Computed values

When the (001) surface of ScSbTe3 [Pnma, no. 62] is calculated with DFT-r2SCAN, the IP is 5.13 eV.
When the (0001) surface of NaSrBr3 [R-3, no. 148] is calculated with DFT-r2SCAN, the IP is 8.08 eV.
When the (110) surface of TiTa2O6 [P42/mnm] is calculated with DFT-r2SCAN, the IP is 4.08 eV.
We ran DFT-r2SCAN on the (10-11) surface of MgBe2N2 [P-3m1] and found that its IP is 4.10 eV.
When the (131) surface of Sc2TeSe2 [C2/m, no. 12] is calculated with DFT-r2SCAN, the IP is 5.40 eV.
When the (100) surface of IrSb2 [P21/c, no. 14] is calculated with DFT-r2SCAN, the IP is 4.81 eV.
We ran DFT-r2SCAN on the (102) surface of Ba2P7I [P21/m, no. 11] and found that its IP is 4.58 eV.
When the (010) surface of In2AlSb3 [Imm2] is calculated with r2SCAN+rVV10, the IP is 4.83 eV.
When the (001) surface of Th2N2Te [I4/mmm, no. 139] is calculated with DFT-r2SCAN, the IP is 5.96 eV.
When the (120) surface of Cd5TeSe4 [I-4, no. 82] is calculated with r2SCAN+rVV10, the IP is 5.84 eV.
We ran DFT-r2SCAN on the (100) surface of K2HgSnTe4 [I-42m, no. 121] and found that its IP is 5.50 eV.
When the (0001) surface of Sr2MgH6 [P-3m1, no. 164] is calculated with DFT-r2SCAN, the IP is 3.91 eV.
When the (001) surface of C6O3N6 [P21, no. 4] is calculated with r2SCAN+D4, the IP is 7.85 eV.
We ran DFT-r2SCAN on the (100) surface of Sc2GeTe4 [C2/m] and found that its IP is 4.99 eV.
When the (110) surface of CuBS2 [I-42d] is calculated with r2SCAN+rVV10, the IP is 5.57 eV.
We ran DFT-r2SCAN on the (311) surface of spinel CdAl2O4 and found that its IP is 5.92 eV.
We ran DFT-r2SCAN on the (001) surface of Sr2BeO3 [C2/c, no. 15] and found that its IP is 3.03 eV.
When the (010) surface of ZnSnAsP [Cc, no. 9] is calculated with r2SCAN+rVV10, the IP is 5.22 eV.
We ran DFT-r2SCAN on the (010) surface of Rb2LiAsO4 [Cmc21, no. 36] and found that its IP is 4.42 eV.
When the (100) surface of CuSbSe [Pbcn, no. 60] is calculated with DFT-r2SCAN, the IP is 4.62 eV.
When the (100) surface of SbSiSe [C2/m, no. 12] is calculated with r2SCAN+rVV10, the IP is 4.75 eV.
We ran DFT-r2SCAN on the (100) surface of KBePO4 [Pna21] and found that its IP is 5.97 eV.
When the (110) surface of half-Heusler TiCoSb (spin-restricted) is calculated with DFT-r2SCAN, the IP is 4.42 eV.
We ran DFT-r2SCAN on the (112) surface of KYC8O8 [P4/mcc, no. 124] and found that its IP is 6.02 eV.
We ran DFT-r2SCAN on the (001) surface of RbLiO [Pnma, no. 62] and found that its IP is 2.01 eV.
When the (10-11) surface of SrAs2O6 [P-31m, no. 162] is calculated with DFT-r2SCAN, the IP is 7.16 eV.
When the (101) surface of CuV2O6 [P-1] is calculated with DFT-r2SCAN, the IP is 7.41 eV.
When the (20-1) surface of Bi2WO6 [C2/m] is calculated with DFT-r2SCAN, the IP is 6.77 eV.
We ran DFT-r2SCAN on the (110) surface of CaGa2SnN4 [I-42m, no. 121] and found that its IP is 5.21 eV.
When the (201) surface of BaSc2F8 [C2, no. 5] is calculated with DFT-r2SCAN, the IP is 9.26 eV.
When the (11-20) surface of β-Si3N4 is calculated with DFT-r2SCAN, the IP is 5.22 eV.
We ran DFT-r2SCAN on the (001) surface of SrRuO4 [I41/a, no. 88] and found that its IP is 5.36 eV.